Q: What does PBE give for Li3CuO3 (P42/mnm) (+3% biaxial strain in the (001) plane)?
A: The energy relative to the unstrained cell is 6.820 meV/atom and the mean in-plane stress, positive in tension is 3.999 GPa.

Q: What does PET-OMat-S (machine-learned potential) give for an atomically thin sheet of HfSnSeS3 (in-plane uniaxial ε = +1.6%, ⊥ shortest lattice translation)?
A: The energy relative to the unstrained cell is 1.750 meV/atom and the uniaxial stress, positive in tension is 0.861 N/m.

Q: What does PBE give for an atomically thin sheet of Zr2HfSnTe8 (biaxially strained in plane by -1.6%)?
A: The energy relative to the unstrained cell is 4.295 meV/atom and the mean in-plane stress, positive in tension is -0.927 N/m.

Q: What does PET-OMAD-S (machine-learned potential) give for ScInGa2O6 (R3) (-0.5% biaxial strain in the (0001) plane)?
A: The energy relative to the unstrained cell is 0.633 meV/atom and the mean in-plane stress, positive in tension is -1.885 GPa.

Task: estimate the PBEsol result for wurtzite SiGe (+2.4% equibiaxial strain in (10-10)).
Answer: energy relative to the unstrained cell 13.93 meV/atom and mean in-plane stress, positive in tension 4.184 GPa

Q: What does PET-OMat-S (machine-learned potential) give for rock-salt NaF (Fm-3m) (+1.5% biaxial strain in the (111) plane, other dimensions held)?
A: The energy relative to the unstrained cell is 1.903 meV/atom and the mean in-plane stress, positive in tension is 1.514 GPa.

Task: estimate the PET-OMat-S (machine-learned potential) result for In4As3Sb (Cm) (+1% equibiaxial strain in (001)).
Answer: energy relative to the unstrained cell 1.450 meV/atom and mean in-plane stress, positive in tension 0.737 GPa

Task: estimate the LDA result for InN (+0.8% equibiaxial strain in (0001)).
Answer: energy relative to the unstrained cell 1.362 meV/atom and mean in-plane stress, positive in tension 2.113 GPa